DFT results

[PBEsol] tetragonal Y2CrPt3Si4 in P-4m2, neutral Pt(Si) (site 1 of 3), 30-atom supercell, referenced to the pure elements: formation energy = 1.22 eV
[BEEF-vdW] monoclinic Hf5TiN5 in C2/m, neutral Va(N) (site 2 of 3), 33-atom supercell, referenced to the pure elements (remark: doubtful: it includes the strain energy of another functional's geometry): formation energy = 3.17 eV